Computed values

Within r2SCAN on r2SCAN+rVV10 geometries, a surface O atom (bonded to H and Zn, and to Hf of the adsorbate; accepting an H bond from O; 0.1 Å above the adsorbate-free surface's top heavy atom) beside the adsorbed product of the step O-H* + Hf(NMe2)4 → O-Hf(NMe2)3* + HNMe2 on hydroxylated wurtzite ZnO(10-10), with 3.0 terminal OH, 3.0 bridging OH and 3.0 H2O per nm² (coverage 0.75 per nm²) (remark: the product may have lower forms) is found to have a Bader charge on O in the ground state of -1.30 e and a net Bader charge of the core-ionized oxygen atom, core-hole charge included of -0.88 e.
Within r2SCAN meta-GGA, the complex formed by substitutional Zr on the Hf site and substitutional Mg on the Hf site (ZrHf–MgHf) in m-hafnium dioxide (charge state 0) is found to have an average Bader charge of 2 O atoms 3.1 Å from the defect center of -1.35 e, a Bader effective charge of an individual Hf atom at a distance of 3.2 Å from the defect center of 2.63 e, a Bader effective charge of an individual O atom at a distance of 3.4 Å from the defect center of -1.38 e, a Bader effective charge of an individual O atom at a distance of 3.5 Å from the defect center of -1.36 e, a Bader effective charge of an individual O atom at a distance of 3.7 Å from the defect center of -1.31 e and an average Bader charge of 2 O atoms 3.8 Å from the defect center of -1.36 e.
Ta on Hf's site next to a vacancy of O in HfZrO4 (space group Pc) (polar orthorhombic phase, Hf and Zr in alternate (001) planes, charge +3, on the O site with 2 Hf at 2.13 to 2.25 Å and 2 Zr at 2.13 to 2.26 Å) was studied in r2SCAN meta-GGA, where its average Bader charge of 2 O atoms 1.7 Å from the defect center equals -1.31 e, its Bader effective charge of an individual O atom at a distance of 1.9 Å from the defect center equals -1.27 e, its average Bader charge of 3 O atoms 2.9 Å from the defect center equals -1.32 e, its Bader effective charge of an individual Zr atom at a distance of 2.9 Å from the defect center equals 2.65 e, its O Bader charge averaged over 2 atoms of the type with the lower signed value among 2 types 3.1 Å from the defect center equals -1.33 e and its Bader charge of one O atom 3.1 Å from the defect center (higher value of the 2 types at that distance) equals -1.28 e.
A surface O atom (bonded to 2 Zr, and to P of the adsorbate; 0.2 Å above the adsorbate-free surface's top heavy atom) beside reacted PCl3 (split into Cl2P (on O and Zr) and Cl (on Zr)) on clean m-ZrO2(-111) (adsorption density 0.75 nm⁻²) was studied in r2SCAN on r2SCAN+rVV10 geometries (remark: other products may be lower), where its Bader charge on O in the ground state equals -1.48 e and its net Bader charge of the core-ionized oxygen atom, core-hole charge included equals -0.89 e.
Within r2SCAN on r2SCAN+rVV10 geometries, an O atom (in C2H7O3Ti; bonded to H and Ti; accepting an H bond from O, donating an H bond to O) of the adsorbed product of the step O-Ti(OMe)3* + H2O → O-Ti(OH)(OMe)2* + MeOH (earlier: Ti(OMe)4 monomer binds at O-H and loses OMe as MeOH) on hydroxylated (001) surface of anatase TiO2 with 4.7 terminal OH groups per nm² (adsorption density 0.78 nm⁻²) (remark: the real surface's full reconstruction is left out; the product may have lower forms) is found to have a Bader charge on O in the ground state of -1.22 e, a net Bader charge of the core-ionized oxygen atom, core-hole charge included of -0.83 e and an adsorbate's uptake of Bader electrons in response to core ionisation (overstates the charge transfer) of 0.26.
Within r2SCAN meta-GGA, the complex formed by substitutional Ge on the Y site and substitutional Ge on the Y site (GeY–GeY) in cubic yttrium(III) oxide (Y site (6 × O, 2.25–2.33 Å), q = +2) is found to have a Bader effective charge of an individual O atom at a distance of 1.4 Å from the defect center of -1.38 e, a Bader effective charge of an individual O atom at a distance of 1.5 Å from the defect center of -1.36 e, a Bader effective charge of an individual O atom at a distance of 2.5 Å from the defect center of -1.38 e, a Bader effective charge of an individual O atom at a distance of 2.6 Å from the defect center of -1.39 e, an average Bader charge of 2 O atoms 2.7 Å from the defect center of -1.40 e and an average Bader charge of 2 Y atoms 3.1 Å from the defect center of 2.23 e.
Within r2SCAN on r2SCAN+rVV10 geometries, a surface O atom (bonded to H and Ga, and to Ti of the adsorbate; 0.4 Å below the adsorbate-free surface's top heavy atom; one of 2 alike) beside the adsorbed product of the step O-H* + Ti(OiPr)4 → O-Ti(OiPr)3* + iPrOH on hydroxylated (010) face of beta-Ga2O3 bearing 5.8 terminal and 5.8 bridging OH groups per square nanometer (adsorption density 0.73 nm⁻²) (remark: the product may have lower forms) is found to have a Bader charge on O in the ground state of -1.28 e and a net Bader charge of the core-ionized oxygen atom, core-hole charge included of -0.99 e.
A surface O atom (bonded to H and Si, and to W of the adsorbate; donating an H bond to O; 0.1 Å below the adsorbate-free surface's top heavy atom) beside the adsorbed product of the step O-WCl4* + AlHMe2 → O-WHCl3* + AlMe2Cl (earlier: WCl5 binds at O-H and loses Cl as HCl) on α-cristobalite SiO2(101) with 4.9 single silanols per nm² (coverage 0.61 per nm²) was studied in r2SCAN on r2SCAN+rVV10 geometries (remark: the product may have lower forms), where its Bader charge on O in the ground state equals -1.47 e and its net Bader charge of the core-ionized oxygen atom, core-hole charge included equals -1.04 e.